[r2SCAN + Boltzmann transport with a constant mean free path] RhSn2 (#64), r²SCAN geometry, b < c < a setting (remark: not checked against measurements): transverse orbital magnetoresistance Δρ/ρ (averaged over three axes, with field times mean free path at 100 T nm) = 4.0 %, transverse orbital magnetoresistance Δρ/ρ (averaged over three axes, with field times mean free path at 1000 T nm) = 110 %, longitudinal orbital magnetoresistance Δρ/ρ (averaged over three axes, with field times mean free path at 100 T nm) = 2.1 %, longitudinal orbital magnetoresistance Δρ/ρ (averaged over three axes, with field times mean free path at 1000 T nm) = 28 %
[rev-vdW-DF2//r2SCAN+rVV10] a-Si3N4 slab terminated by NH2 (4.3 nm⁻²) and NH (4.3 nm⁻²), bis(ethylcyclopentadienyl)ruthenium adsorbed on a full inhibitor layer of 1,2,4-triazole (bound by triazole + NH2* → C2H2N3* + NH3; 3.4 per nm²), less one molecule per cell,, simulation cell cross-section 1.16 nm² (remark: not checked against measurements; one patch of a glass that a learned potential made; the slab has a lower form): molecular adsorption energy (negative if bound) = -0.96 eV
[PBEsol on r2SCAN geometries] IrAl (#221), APB on (110), R = 1/2[1-11], after lateral translation from the ideal configuration, normal strain ε = +3%, incl. work against the constant normal stress (remark: the same calculation in r2SCAN missed its lab check): fault energy = 304 mJ/m²
[scalar-relativistic r2SCAN] free pair of neutral silver and rhenium atoms, most stable electronic state found within the spin-unrestricted approach: net number of unpaired spins (0.9 Å apart) = 2, net number of unpaired spins (1 Å apart) = 2, net number of unpaired spins (1.1 Å apart) = 2, net number of unpaired spins (1.2 Å apart) = 2, net number of unpaired spins (1.3 Å apart) = 2, net number of unpaired spins (1.4 Å apart) = 4
[HSE06-D3//r2SCAN+rVV10] SiH3(NiPr2) adsorbed on amorphous SiO2 with 4.1 OH per nm², coverage 0.69 per nm², reacted: split into SiC6H16N (on O) and H (on Si), 1 Si-H bond opened (remark: the same calculation in r2SCAN+rVV10 missed its lab check; one small patch, and a learned potential made the glass; the surface is metastable, as it has a lower form; other products may be lower): reactive adsorption energy from the gas (negative if exothermic) = -1.76 eV
[r2SCAN+rVV10] freestanding (211)-oriented antipolar Pbca Hf0.5Zr0.5O2 thin film with a thickness of 2 cation layers, orientation given in the axes of a 10.0 × 5.2 × 5.1 Å cell, Hf planes alternating with Zr planes, both faces clean (remark: not checked against measurements; it may have no barrier to the lower form; only metastable; the k-mesh can miss a band edge): ionisation energy (face with the higher vacuum level) = 6.96 eV, ionisation energy (face with the lower vacuum level) = 6.92 eV, electron affinity (face with the higher vacuum level) = 2.88 eV, electron affinity (face with the lower vacuum level) = 2.84 eV, calculated band gap (counting any surface states) = 4.08 eV
[r2SCAN meta-GGA] diamond cubic Si (#227), interstitial Hf atom, minimum-energy configuration at every charge state (remark: the spin is unsure): transition level above valence band (+1/0) = 0.57 eV, pressure coefficient of the transition level's height above the valence band (+1/0) = -17 meV/GPa, pressure coefficient of the transition level's depth below the conduction band (+1/0) = -1 meV/GPa [lab value: Si (Fd-3m): defect level below the conduction band 0.4 eV (single crystal, for Hf, donor, interstitial, DLTS)]
[B2GP-PLYP-D3(BJ)//ωB97X-D3(BJ)] the gas-phase ion-pair formation e⁻ + MoO2(acac) → MoO2⁺ + acac⁻ + e⁻, acac: acetylacetonato (remark: not checked against measurements; spin-contaminated): thermochemical threshold energy at 0 K = 11.17 eV
[PBE0-D3(BJ)//ωB97X-D3(BJ)] gas-phase dissociative electron attachment e⁻ + SeH(SiMe3) → Se(SiMe3) + H⁻ (remark: not checked against measurements): thermochemical threshold energy at 0 K = 2.62 eV
[rev-vdW-DF2 with HSE06 band edges] diamond-cubic Ge (Fd-3m), Cd on Ge's site, with the pure elements as reservoirs (remark: an unsure finite-size correction; not checked against measurements): formation energy with Fermi level in mid gap = 1.57 eV, most stable charge with Fermi level in mid gap = -2 e
[r2SCAN+rVV10] interface-adjacent O vacancy for o-HfO2(100) on a-SiO2, 0.7 Å into the orthorhombic HfO2 from interface 1, total charge 0, reaction: among the atoms of the O vacancy + H2, a step that breaks O-Si and forms Hf-O and Hf-H (remark: one path at one site in one model; not checked against measurements): energy of the final state relative to the neutral site alone and H2 in the gas = -1.54 eV
[unimolecular rate theory on ωB97M(2)//PBE0-D3(BJ)] gaseous Zr(CH3O)(MeCp)2(CH3), 10 Pa in a N2 background of 100 Pa (remark: the same calculation in ωB97M-V missed its lab check on main-group rates): log10 of the total one-step unimolecular decomposition rate in s⁻¹ (100 °C) = -8.0, log10 of the total one-step unimolecular decomposition rate in s⁻¹ (200 °C) = -3.7, log10 of the total one-step unimolecular decomposition rate in s⁻¹ (300 °C) = -0.9, log10 of the total one-step unimolecular decomposition rate in s⁻¹ (400 °C) = 1.0, temperature at which the total one-step unimolecular decomposition rate reaches 0.01 s⁻¹ = 260 °C
[HSE06 on r2SCAN geometries] GaN (P63mc), wurtzite structure, in tension along [10-10], other stresses relaxed (remark: on a coarse k-mesh that may miss the band edges): band gap (at r2SCAN's highest stress) = 1.60 eV
[scalar-relativistic Hartree-Fock] free pair of neutral manganese and arsenic atoms, most stable electronic state found within the spin-unrestricted approach (remark: unlike r2SCAN's): net number of unpaired spins (0.7 Å apart) = 2, net number of unpaired spins (1 Å apart) = 4, net number of unpaired spins (1.1 Å apart) = 6, net number of unpaired spins (1.2 Å apart) = 6, net number of unpaired spins (1.3 Å apart) = 6, net number of unpaired spins (1.4 Å apart) = 6
[RPBE] Σ37 (610)[001] symmetric tilt grain boundary in fcc Al (remark: not checked against measurements): work of separation = 1.32 J/m²
[HSE06 hybrid DFT] baddeleyite-type HfO2, interstitial B atom, charge +2, spin 1/2, about C1 symmetry, nucleus: O with 1 B at 1.48 Å and 3 Hf at 2.20 to 2.26 Å, 1.48 Å from the atom with the most spin (remark: this charge is never the stable one): net p spin on the atom (in its PAW sphere) = 0.022 electrons